DFT results

harmonic transition-state theory on optB88-vdW//rev-vdW-DF2 gives the reaction RhCp(CO)2* → RhCp(CO)* + CO* on Rh(211) precovered with 1.7 (Cp) per nm² (simulation cell of 1.78 nm² in the surface plane) (remark: the same calculation in rev-vdW-DF2 missed its lab check on clean surfaces' barriers; the layer rearranges into a higher form than its reference, and a lower one may exist; the search may have missed a lower arrangement of the layer; may be too fast, as any rise to the separated fragments isn't counted) a log10 of the reactive sticking coefficient at 300 °C, neglecting site blocking by the layer of 0.0. harmonic transition-state theory on RPBE//rev-vdW-DF2 gives the reaction Ru(cymene)(chd)* → Ru(chd)* + cymene* on Ru(10-15) precovered with 11.8 H per nm² (1.69 nm² cell, chd: 1,3-cyclohexadiene, cymene: p-cymene) (remark: the barrier may be far too high, as the path may not begin at the reactant's lowest pose; the barrier may be far too high, as the top wasn't joined to the reactant; no saddle, as the path falls straight to the products; may be too fast, as any rise to the separated fragments isn't counted) a log10 of the reactive sticking coefficient at 300 °C, neglecting site blocking by the layer of -12.3. harmonic transition-state theory on RPBE//rev-vdW-DF2 gives the bond-breaking step HCOOH* → CHOH* + oxygen adatom on molybdenum (110) with a preadsorbed CO density of 10.7 nm⁻² (simulation cell of 1.12 nm² in the surface plane) (remark: any barrier to entering the layer is left out) a log10 of the reactive sticking coefficient at 300 °C, neglecting site blocking by the layer of -22.8.